Q: What does PBEsol on r2SCAN geometries give for Cu migration by the vacancy mechanism in Mo2N (I41/amd) (on Mo's site, paired with a vacancy of Mo) (remark: not checked against measurements; the host's order may not be its lowest; the perfect host can distort, which makes this less sure; may not be converged with the cell's size)?
A: The vacancy–solute binding energy, positive for attraction is -0.04 eV.

Task: estimate the HSE06-D3(BJ)//r2SCAN+rVV10 result for the etch step (*Si)(*SiF)2SiF + H2O(g) → (*Si)(*SiF)SiF(OH) + *SiHF (H2O breaking the Si-Si chain bond) on Si(110) surface with each topmost Si atom bonded to one F atom (1.25 nm² cell) (remark: not checked against measurements).
Answer: E_ads = E(surface + reactant) − E(surface) − E(reactant) -0.32 eV and reaction energy from separated reactants to product -0.04 eV

Q: What does r2SCAN+rVV10 give for the ligand transfer F* + AlCl3 → Cl* + AlFCl2, which hands Cl to a top Al atom (originally bonded to 5 F) on α-AlF3(01-12) at the pentacoordinated surface site (1.92 nm² cell) (remark: the ligand ends on another atom)?
A: The zero-point vibrational energy correction to the overall reaction energy, separated reactants to separated products is -0.01 eV.

Q: What does r2SCAN+rVV10 give for SiMe4 adsorbed on Si0.5Ge0.5(100)-(2×1), with one H on each dimer atom (coverage 0.82 per nm², intact) (remark: not checked against measurements; one random arrangement of the alloy)?
A: The adsorption energy (negative if bound) is -0.30 eV.

Q: What does r2SCAN+rVV10 give for an isolated Cu adatom on Ru(0001) with 25% Mo in the top layer (remark: this method missed its lab check on metal adatoms; the added element's arrangement is assumed)?
A: The E_ads (vs. isolated atom, negative = bound) is -3.758 eV.

Task: estimate the GGA-PBEsol result for Ru-site F in cubic RuSi (Pm-3m) (remark: not checked against measurements).
Answer: formation energy above that of the most favorable F site, at the Ru-rich extreme where the formation energy of a native defect falls to zero 1.35 eV, formation energy above that of the most favorable F site, at the Si-rich extreme where the formation energy of a native defect falls to zero 0.00 eV and formation energy relative to the most stable F site, at the midpoint of the chemical potential range 0.00 eV

Q: What does r2SCAN+rVV10 give for NbCl5 on the (0001) face of low-quartz SiO2 bearing 9.7 geminal silanol groups per nm² (coverage 0.70 per nm², intact)?
A: The surface preparation energy (distortion to the adsorption geometry) is 0.37 eV, the adsorbate preparation energy is 0.40 eV, the E_int between the deformed adsorbate and surface is -1.72 eV, the non-local van der Waals contribution to the adsorption energy is -0.44 eV, the change in zero-point energy upon adsorption is 0.02 eV and the harmonic wavenumber of the highest-frequency adsorbate mode is 422 1/cm.

Task: estimate the LDA result for wurtzite-type Al0.67Sc0.33N with gadolinium substituted on 2.08% of the cation sites (stress-free, one quasi-random Al31Sc16GdN48 cell, uniform polarization reversal through the layered hexagonal structure).
Answer: Ps along c (ΔP/2) 107.1 μC cm⁻²

Q: What does ωB97M-V/SMD//B3LYP-D4 give for the breaking of the In-As bond in a cluster model of InAs, In(OH)2(H2O)-AsH2, on reaction with HBr in the aqueous phase (3 further explicit waters, etchant at 1 mol/L, its parts already together, a path on which the metal first binds the new group) (remark: this method missed its lab check; the change with temperature is unreliable; the metal has fewer neighbors than in many solids, so may react far more easily than its film; the metal may hold too few waters; ωB97M-V's barriers on metals are below measured ones)?
A: The activation free energy at 80 °C (largest rise from the reactants or any earlier minimum) is 104.0 kJ/mol and the base-10 logarithm of the per-bond Eyring rate in s⁻¹ at 80 °C and a pre-associated etchant concentration of 1 mol L⁻¹ is -2.5.

Q: What does TASK on r2SCAN geometries give for Zr-doped InGaZnO4 (R3m, 6.25% of Ga sites, 7.7×10²⁰ cm⁻³) (crystal with Ga and Zn in separate layers, periodic array of neutral dopants, at the undoped r2SCAN lattice, no spin-orbit coupling) (remark: not checked against measurements)?
A: The Fermi-surface band velocity as a fraction of the undoped band's, corrected for folding by the dopant superlattice is 0.99, the spectral weight of the unfolded band at the Fermi surface is 98 %, the Zr contribution to the band at the Fermi level is 0.4 % and the projected weight of the undoped band on the atom to be replaced, at the Fermi surface is 1.1 %.

Q: What does one-shot HSE06 on r2SCAN+rVV10 orbitals and geometries give for a β-Ga2O3(100) slab in vacuum (2 cation layers, bulk space group C2/m) (indexed on a 12.2 × 3.0 × 5.8 Å cell, bare) (remark: this method missed its lab check; the k-mesh can miss a band edge)?
A: The ionisation energy from the bulk band edge (mean of both faces) is 8.24 eV.

Q: What does PBE0-D3(BJ)/SMD//B3LYP-D4 give for the reaction in which Br2 in water oxidizes the indium–arsenic bond of the InAs model cluster InCl2(H2O)-AsH2 (3 further explicit waters, etchant at 1 mol/L, one-step oxidation) (remark: this method missed its lab check; the change with temperature is unreliable; rough, as its top isn't a saddle; the metal has fewer neighbors than in many solids, so may react far more easily than its film; the metal may hold too few waters; ωB97M-V's barriers on metals are below measured ones)?
A: The log10 of the reaction rate per bond in 1/s from the Eyring equation at 80 °C with 1 M etchant is 10.0.